orthorhombic Mn3AlB4 (Pmmm, no. 47), under biaxial strain of +2% in the (001) plane; GGA-PBEsol; longest distance from B to its first shell of neighbours 1.740 Å; strain normal to the (001) plane -1.238 %